Calculations on the AgIn5(110) surface [P4/mmm, tetragonal] (9.2 Å film) with rMS-RPBEl (remark: doubtful: it includes the strain energy of another functional's geometry) yield a surface energy of 0.39 J/m².

Calculations on neutral V_{Co} in NiCo2Te4 [I41/amd, tetragonal] (28-atom cell) with DFT-LDA yield a density of states within about 0.4 eV of the Fermi level of 0.565 states/eV per atom.

Calculations on K2H2SeS [P1, triclinic] with r2SCAN meta-GGA yield a volume of 33.5 Å³ per atom.

Calculations on a 2D form of YGaI [P-3m1, trigonal] (2 layers) with HSE06+D3(BJ) yield a density of states within about 0.2 eV of the Fermi level of 0.149 states/eV per atom.